Task: estimate the r2SCAN result for a Si dangling bond back-bonded to three C atoms near the Al2O3/4H-SiC(0001) interface (0.9 Å into the 4H-SiC from interface 1, the Si face, (0001), of 4H-SiC against Al2O3, total charge 0, reaction: Si• + H2 → Si-H + H) (remark: one path at one site in one model; a doubtful saddle; no saddle lies above both ends; the H2 is bound to the site; the same calculation in HSE06 missed its lab check).
Answer: forward barrier 0.23 eV

Q: What does r²SCAN+rVV10 give for a regular Si-O bond near the interface of nitrided SiO2 on 4H-SiC(11-20) (0.7 Å into the amorphous SiO2 from interface 1, total charge 0, reaction: Si-O + HF → Si-F + H-O) (remark: one path at one site in one model; an end point may not be fully relaxed; not checked against measurements)?
A: The forward barrier is 1.11 eV, the reverse barrier is 0.17 eV and the reaction energy (final less initial state) is 0.95 eV.

Task: estimate the RPBE result for GeO2/Ge(001) interface with a nearby oxygen vacancy (0.6 Å into the amorphous GeO2 from interface 1, total charge 0, reaction: Ge-Ge + H2O → Ge-OH + H-Ge) (remark: one path at one site in one model; an end point may not be fully relaxed; may include a change elsewhere in the stack; the path dips below its start; not checked against measurements).
Answer: forward barrier 0.44 eV and reaction energy (final less initial state) -0.41 eV

Q: What does RPBE give for a regular Al-O bond near the interface of amorphous Al2O3 on amorphous In3GaZn2O8 (0.0 Å into the amorphous Al2O3 from interface 1, total charge 0, reaction: among the atoms of Al-O + H2, a step that breaks In-O, In-O, Zn-O, O-Al, O-Al, Al-O and H-H and forms Ga-H, Ga-O, In-H, Zn-O, Zn-O, O-Al, O-H and Al-O) (remark: one path at one site in one model; a more direct path may be much lower; may include a change elsewhere in the stack; not checked against measurements)?
A: The forward barrier is 2.40 eV and the reverse barrier is 2.23 eV.

Q: What does r2SCAN give for a Si dangling bond (backed by three Si) near the interface of Al2O3 on Si(001) (0.9 Å into the Si from interface 1, the upper (001) face of Si against Al2O3, total charge +1, reaction: Si-H + H on an anion → bare Si + H2) (remark: one path at one site in one model; the same calculation in HSE06 missed its lab check)?
A: The forward barrier is 1.81 eV.

Task: estimate the HISS result for a vacant O site near the interface of (001)-oriented monoclinic ZrO2 on amorphous SiO2 (0.7 Å into the monoclinic ZrO2 from interface 1, total charge +1, reaction: H in the O vacancy → the vacancy + H on a nearby anion) (remark: one path at one site in one model; not checked against measurements).
Answer: forward barrier 2.87 eV, reverse barrier 0.09 eV and reaction energy (final less initial state) 2.77 eV

Task: estimate the r2SCAN result for O vacancy in the vicinity of the a-InGa3Zn2O8/a-Al2O3 interface (1.1 Å into the amorphous InGa3Zn2O8 from interface 1, total charge 0, reaction: the O vacancy + H2 → 2 H on its cations) (remark: one path at one site in one model; not checked against measurements).
Answer: forward barrier 0.57 eV, reverse barrier 1.44 eV and reaction energy (final less initial state) -0.86 eV

Task: estimate the RPBE result for a Si dangling bond (backed by three Si, a centre of the Pb family) near the interface of SiO2 on Si(001) (model 2) (1.2 Å into the Si from interface 2, total charge 0, reaction: Si-H + HF → Si-F + H2) (remark: one path at one site in one model; not checked against measurements).
Answer: forward barrier 1.45 eV

Q: What does HSE06 give for a Si dangling bond (backed by two Si and one Ge, a centre of the Pb family) near the interface of SiO2 on Si0.75Ge0.25(001) strained to Si (0.9 Å into the Si0.75Ge0.25 from interface 1, total charge 0, reaction: Si-H + H′2 → Si-H′ + HH′) (remark: one path at one site in one model; this method missed its lab check)?
A: The forward barrier is 2.52 eV, the reverse barrier is 2.42 eV and the reaction energy (final less initial state) is 0.10 eV.

Q: What does HISS give for a threefold-coordinated Ga with a dangling bond, bonded to two As and one O, near the interface of Al2O3 on the Ga-terminated GaAs(001) surface (0.8 Å into the GaAs from interface 1, the upper cation-terminated (001) face of GaAs against Al2O3, total charge 0, reaction: Ga• + H2 → Ga-H + H) (remark: one path at one site in one model; the released atom ends up bonded, not free; not checked against measurements)?
A: The forward barrier is 0.80 eV, the reverse barrier is 1.05 eV and the reaction energy (final less initial state) is -0.25 eV.

Q: What does HSE06 give for ordinary Si–Si bond in the vicinity of the Si(001)/Si4O5N2 interface (0.1 Å into the amorphous Si4O5N2 from interface 2, total charge 0, reaction: Si-Si + H2 → Si-H + H-Si) (remark: one path at one site in one model; more than one step, with one saddle converged; not checked against measurements)?
A: The forward barrier is 2.10 eV and the reverse barrier is 1.03 eV.

Task: estimate the HISS result for near-interfacial V_O in model 2 of an amorphous SiO2/InGaZnO4 bilayer, both layers amorphous (0.5 Å into the amorphous InGaZnO4 from interface 1, total charge +1, reaction: H in the O vacancy → the vacancy + H on a nearby anion) (remark: one path at one site in one model; not checked against measurements).
Answer: forward barrier 2.45 eV, reverse barrier 1.67 eV and reaction energy (final less initial state) 0.78 eV

Q: What does HISS give for an N vacancy near the interface of Al2O3 on GaN(0001) (6.2 Å into the GaN from interface 2, the N face, (000-1), of GaN against Al2O3, total charge +2, reaction: H in the N vacancy → the vacancy + H on a nearby anion) (remark: one path at one site in one model; not checked against measurements)?
A: The forward barrier is 2.57 eV.

Q: What does r²SCAN+rVV10 give for O vacancy in the vicinity of the a-InGaZn4O7/a-Al2O3 interface (6.7 Å into the amorphous InGaZn4O7 from interface 2, total charge 0, reaction: the O vacancy + H2 → 2 H on its cations) (remark: one path at one site in one model; not checked against measurements)?
A: The forward barrier is 0.76 eV.

Task: estimate the r2SCAN result for defect-free O site near the all-amorphous interface of HfO2 on InGaZnO4 (0.1 Å into the amorphous InGaZnO4 from interface 2, total charge +1, reaction: O-H → H on another O, sought towards the channel's middle) (remark: one path at one site in one model; not checked against measurements).
Answer: forward barrier 0.95 eV, reverse barrier 1.00 eV and reaction energy (final less initial state) -0.05 eV

Q: What does HISS give for a regular O atom near the interface between a-Al2O3 and the bixbyite-structure In2O3(001) beneath it (5.1 Å into the amorphous Al2O3 from interface 2, total charge +1, reaction: O-H → H on another O, sought towards the channel's middle) (remark: one path at one site in one model; the reactants have a lower arrangement; not checked against measurements)?
A: The forward barrier is 0.51 eV and the reaction energy (final less initial state) is 0.09 eV.

Q: What does r2SCAN give for a near-interface Ga dangling bond with three N back-bonds at Al2O3/Al0.25Ga0.75N(0001) (0.9 Å into the Al0.25Ga0.75N from interface 1, the Ga face, (0001), of Al0.25Ga0.75N against Al2O3, total charge 0, reaction: Ga-H + H2O → Ga-OH + H2) (remark: one path at one site in one model; not checked against measurements)?
A: The forward barrier is 0.77 eV.

Q: What does HISS give for host Ga-O bond close to the interface of an amorphous HfO2 film on amorphous InGa3Zn2O8 (2.2 Å into the amorphous InGa3Zn2O8 from interface 1, total charge 0, reaction: Ga-O + H2O → Ga-OH + H-O) (remark: one path at one site in one model; an end point may not be fully relaxed; may include a change elsewhere in the stack; not checked against measurements)?
A: The forward barrier is 0.54 eV, the reverse barrier is 0.43 eV and the reaction energy (final less initial state) is 0.11 eV.

Q: What does r²SCAN+rVV10 give for trivalent Si center back-bonded to two N atoms and one O atom near the Si(001)/Si2N2O interface (3.4 Å into the amorphous Si2N2O from interface 2, total charge 0, reaction: Si-H + NH3 → Si-NH2 + H2) (remark: one path at one site in one model; the bonds that change differ from those named; not checked against measurements)?
A: The forward barrier is 2.32 eV, the reverse barrier is 0.95 eV and the reaction energy (final less initial state) is 1.38 eV.

Q: What does r2SCAN give for an O vacancy near the interfaces of Hf0.5Zr0.5O2 over SiO2 on Si(001) (0.1 Å into the amorphous SiO2 from interface 2, the first interface of SiO2 with Hf0.5Zr0.5O2, total charge +1, reaction: H in the O vacancy → the vacancy + H on a nearby anion) (remark: one path at one site in one model; not checked against measurements)?
A: The forward barrier is 2.16 eV.

Task: estimate the r²SCAN+rVV10 result for a vacant O site near the interface of (001)-oriented monoclinic HfO2 on amorphous SiO2 (6.0 Å into the amorphous SiO2 from interface 1, total charge 0, reaction: Si-Si + a free H atom → Si• + H-Si, or a bridge of H) (remark: one path at one site in one model; not checked against measurements).
Answer: forward barrier 0.04 eV, reverse barrier 0.74 eV and reaction energy (final less initial state) -0.69 eV

Task: estimate the HISS result for defect-free O site near the all-amorphous interface of Al2O3 on InGaZnO4 (3.1 Å into the amorphous Al2O3 from interface 2, total charge +1, reaction: O-H → H on another O, sought towards the channel's middle) (remark: one path at one site in one model; may include a change elsewhere in the stack; not checked against measurements).
Answer: forward barrier 0.20 eV

Q: What does HISS give for an N vacancy near the interface of SiO2 on GaN(1-100) (1.7 Å into the GaN from interface 1, total charge +2, reaction: H in the N vacancy → the vacancy + H on a nearby anion) (remark: one path at one site in one model; not checked against measurements)?
A: The forward barrier is 1.96 eV, the reverse barrier is 1.85 eV and the reaction energy (final less initial state) is 0.11 eV.

Task: estimate the r2SCAN result for an O vacancy near the interface of amorphous SiO2 on β-Ga2O3(-201) (1.0 Å into the β-Ga2O3 from interface 1, total charge +1, reaction: H in the O vacancy → the vacancy + H on a nearby anion) (remark: one path at one site in one model; not checked against measurements).
Answer: forward barrier 1.97 eV, reverse barrier 0.37 eV and reaction energy (final less initial state) 1.61 eV

Q: What does r²SCAN+rVV10 give for a near-interface N dangling bond back-bonded to three Ga for Si3N4 on polar GaN faces (0.8 Å into the GaN from interface 2, the N face, (000-1), of GaN against Si3N4, total charge 0, reaction: N• + H2 → N-H + H) (remark: one path at one site in one model; the released atom ends up bonded, not free; the reactants have a lower arrangement; not checked against measurements)?
A: The forward barrier is 0.23 eV.

Task: estimate the RPBE result for a germanium dangling bond back-bonded to three germanium atoms near the interface of Al2O3 with Ge(001) (0.7 Å into the Ge from interface 1, the upper (001) face of Ge against Al2O3, total charge 0, reaction: Ge• + H2O → Ge-OH + H) (remark: one path at one site in one model; the released atom ends up bonded, not free; the start is hardly a minimum; not checked against measurements).
Answer: forward barrier 0.01 eV

Q: What does HISS give for an O vacancy near the interface of amorphous HfO2 on amorphous In2O3 (2.0 Å into the amorphous HfO2 from interface 1, total charge +1, reaction: H in the O vacancy → the vacancy + H on a nearby anion) (remark: one path at one site in one model; not checked against measurements)?
A: The forward barrier is 1.74 eV.

Q: What does HISS give for an N(Si)2 dangling-bond defect near the Si(001)/Si3N4 interface (0.5 Å into the amorphous Si3N4 from interface 2, total charge 0, reaction: N• + H2 → N-H + H) (remark: one path at one site in one model; the released atom ends up bonded, not free; a carrier stays in the bands, so the reacting atoms have another charge; not checked against measurements)?
A: The forward barrier is 0.29 eV, the reverse barrier is 1.89 eV and the reaction energy (final less initial state) is -1.61 eV.

Q: What does RPBE give for a regular Hf-O bond near the interface of amorphous HfO2 on amorphous Al2O3 (1.3 Å into the amorphous HfO2 from interface 1, total charge 0, reaction: Hf-O + H2 → Hf-H + H-O) (remark: one path at one site in one model; the bonds that change differ from those named; not checked against measurements)?
A: The forward barrier is 0.15 eV, the reverse barrier is 0.69 eV and the reaction energy (final less initial state) is -0.55 eV.

Task: estimate the r2SCAN result for O vacancy in the vicinity of the a-InGaZn4O7/a-HfO2 interface (0.9 Å into the amorphous InGaZn4O7 from interface 2, total charge 0, reaction: the O vacancy + H2 → 2 H on its cations) (remark: one path at one site in one model; more than one step, with one saddle converged; not checked against measurements).
Answer: forward barrier 0.37 eV and reverse barrier 0.73 eV

Q: What does HISS give for Si_2O≡Si dangling bond near the interface in Si(001)/SiO2/HfO2 (0.5 Å into the Si from interface 4, the lower (001) face of Si against SiO2, total charge 0, reaction: Si-H + HCl → Si-Cl + H2) (remark: one path at one site in one model; not checked against measurements)?
A: The forward barrier is 1.24 eV, the reverse barrier is 1.49 eV and the reaction energy (final less initial state) is -0.26 eV.

Q: What does HISS give for an As dangling bond backed by one As atom, one Ga atom and one In atom near the Al2O3 interface with the As-terminated (001) face of In0.5Ga0.5As (1.4 Å into the In0.5Ga0.5As from interface 2, the lower As-terminated (001) face of In0.5Ga0.5As against Al2O3, total charge 0, reaction: As-H → bare As + H in a nearby bond) (remark: one path at one site in one model; the bonds that change differ from those named; the reactants have a lower arrangement; not checked against measurements)?
A: The forward barrier is 0.82 eV and the reaction energy (final less initial state) is -0.84 eV.